Al-doped 180° (010) domain wall (Al on the Hf site) in the polar orthorhombic Pca2_1 phase of Hf0.5Zr0.5O2, with the tetragonal pattern kept and the polar layers in register, cations ordered in planes that alternate along c, at -1% biaxial strain across the polar axis, charge -1, defect at (0, 0, 0) of the non-polar parent's cell, one defect per 53 Å² of wall, wall moving with oxygen staying in its cation tetrahedron
functional: r2SCAN on r2SCAN+rVV10 geometries
remark: not checked against measurements; the wall slides freely from some places; uncorrected for its images' field, which can attract the wall
highest overall climb for the wall to pass the defect (easier direction): 0.469 eV
highest overall climb for the wall to pass the defect (harder direction): 0.469 eV